Al₃Sc (Pm3̄m), point defect Hᵢ by RPBE (remark: not checked against measurements) -> formation energy relative to the most stable H site in the extreme Al-rich limit, where a native defect has zero formation energy 0.12 eV